First-principles data

Formula; Symmetry; System; Theory; Remark; Result
PtPd2Li3; P-3m1; pair: Pd Pt; PET-MAD, in a cluster expansion on structures that the potential relaxed and DFT didn't; not scaled to DFT; "fractional antisite occupancy at 1000 K from a cluster expansion fitted to a machine-learning interatomic potential and scaled to DFT 66.7 %; ordering energy from an MLIP-based cluster expansion, scaled to DFT -4 meV atom⁻¹"
CsPd5TlTe2; P4/mmm; pair: Te Tl; PET-MAD scaled to r2SCAN+rVV10, in a cluster expansion on structures that the potential relaxed and DFT didn't; from a poor fit; fractional antisite occupancy at 1000 K from a cluster expansion fitted to a machine-learning interatomic potential and scaled to DFT 0.0 %